Computed values

HoCuS$_2$ (Pnma); PBEsol (remark: not the ground state); net magnetic moment μ 1.00 Bohr magnetons per atom
(0 0 1)-oriented HfCrAl$_4$ surface (Pmma), 6.6 Å slab; r²SCAN; net magnetic moment μ 0.50 Bohr magnetons per atom
(1 0 0)-oriented CrPd$_8$ surface (I4/mmm), 16.4 Å slab; PBEsol (remark: not the ground state); net magnetic moment μ 0.26 Bohr magnetons per atom
TiWCo$_5$RuAl$_4$ (Pmmm); r²SCAN; net magnetic moment μ 0.25 Bohr magnetons per atom
Co$_3$Si (Cmcm); r²SCAN; net magnetic moment μ 0.85 Bohr magnetons per atom
TiNbCo$_{16}$ (C2/m); PBEsol; net magnetic moment μ 1.12 Bohr magnetons per atom
MnRh2Al3 (P4/mmm), (110) surface, 8.3 Å film; r²SCAN; net magnetic moment μ 0.60 Bohr magnetons per atom
(1 0 0)-oriented D022 VPd$_3$ surface, 3.8 Å slab; r²SCAN (remark: not the ground state); net magnetic moment μ 0.59 Bohr magnetons per atom
(10$\bar{1}$0)-oriented KCoCl$_3$ surface (P6$_3$/mmc), 11.8 Å slab; PBEsol; net magnetic moment μ 0.60 Bohr magnetons per atom
La3Mn2Sb3O14 (R-3m); r²SCAN; net magnetic moment μ 0.45 Bohr magnetons per atom
Fe$_4$Pt$_3$Pd$_2$ (C2/m); r2SCAN+rVV10; net magnetic moment μ 1.62 Bohr magnetons per atom
zircon-type HoPO$_4$; PBEsol; net magnetic moment μ 0.67 Bohr magnetons per atom
MgHf$_2$Ni$_2$, (100) surface slab, about 7 Å thick, orientation given in the ordered crystal's axes, with titanium in place of the outermost hafnium; HISS; net magnetic moment μ 0.35 Bohr magnetons per atom
(11$\bar{2}$0)-oriented Ir$_3$Co surface (R$\bar{3}$m), 5.4 Å slab; r²SCAN; net magnetic moment μ 0.62 Bohr magnetons per atom
(1 0 0)-oriented Nb$_8$Co surface (I4/mmm), 4.8 Å slab; PBEsol; net magnetic moment μ 0.17 Bohr magnetons per atom
Mn3Ga2Al2 (C2/m), (100) surface, 4.0 Å film; HSE06; net magnetic moment μ 1.80 Bohr magnetons per atom
Ni$_3$Cu (R$\bar{3}$m); PBEsol+SOC; net magnetic moment μ 0.37 Bohr magnetons per atom
(11$\bar{2}$0)-oriented CoSb$_2$O$_6$ surface (P$\bar{3}$1m), 10.4 Å slab; HLE16 (remark: not the ground state); net magnetic moment μ 0.33 Bohr magnetons per atom
(0 0 1)-oriented CmAs surface (Fm$\bar{3}$m), 14.5 Å slab; HISS; net magnetic moment μ 3.50 Bohr magnetons per atom
LaSb, (110) surface slab, approximately 15 Å thick, with Gd on the outermost La sites; r²SCAN; net magnetic moment μ 1.55 Bohr magnetons per atom
(1 1 0)-oriented VSnO$_4$ surface (I4$_1$md), 13.9 Å slab; BEEF-vdW; net magnetic moment μ 0.16 Bohr magnetons per atom
(1 1 0)-oriented CoNi$_2$B surface (Cmcm), 10.3 Å slab; r²SCAN; net magnetic moment μ 0.49 Bohr magnetons per atom
YMn6Ge6 (P6/mmm), (10-11) face, thickness t = 7.7 Å; r²SCAN; net magnetic moment μ 1.57 Bohr magnetons per atom
(0 0 1)-oriented Mo$_2$VO$_6$ surface (P4$_2$/mnm), 4.2 Å slab; BEEF-vdW; net magnetic moment μ 0.33 Bohr magnetons per atom
Rh$_7$Co$_2$ (P$\bar{3}$1m); HSE06 (remark: not the ground state); net magnetic moment μ 1.28 Bohr magnetons per atom
Mn2Hg5 (P4/mbm), (100) surface, 14.6 Å film; PBEsol; net magnetic moment μ 1.08 Bohr magnetons per atom
(1 0 0)-oriented Fe$_4$Pt$_4$Ni surface (I4/mmm), 12.1 Å slab; HSE06; net magnetic moment μ 1.73 Bohr magnetons per atom
Ni$_3$Pt (P6$_3$/mmc); BEEF-vdW; net magnetic moment μ 0.60 Bohr magnetons per atom [experiment: Ni0.75Pt0.25 (alloy): saturation moment per atom 0.44 μB]
Ir$_5$Rh$_4$Co (P4/mmm); HSE06; net magnetic moment μ 0.21 Bohr magnetons per atom
(0 1 0)-oriented Co$_4$Ni surface (Immm), 5.2 Å slab; r²SCAN; net magnetic moment μ 1.68 Bohr magnetons per atom
BaFeTeO$_6$ (P312); r2SCAN+rVV10 (remark: doubtful: the run may have ended in a false, metastable or unconverged electronic or spin state); net magnetic moment μ 0.44 Bohr magnetons per atom
FeCoB2 (Amm2); LDA; net magnetic moment μ 0.13 Bohr magnetons per atom